Calculated properties

Within MACE-MPA-0 (machine-learned potential), CsKNb2O6 (space group P4/mmm, No. 123) is found to have a lowest optical phonon frequency at Γ (imaginary shown as negative) of -295.4 cm^-1.